First-principles data

Compound, System, Theory, Remark, Mean M–(μ_2-O) bond distance on the face with positive bound charge [angstrom], Average Bader charge of 2-fold coordinated O on the positive polar surface [e], Mean M–(μ_3-O) bond distance on the face with positive bound charge [angstrom], Average Bader charge of 3-fold coordinated O on the positive polar surface [e]
a free-standing (011) film of 12 cation layers cut from polar orthorhombic (Pca21) ZrO2, "polar axis c, 1×2 cell, with 1 × (O²⁻ added on the positive face and O²⁻ taken off on the negative face) per 76 Å² cell", r2SCAN+rVV10, not checked against measurements, 2.02, -1.29, 2.15, -1.31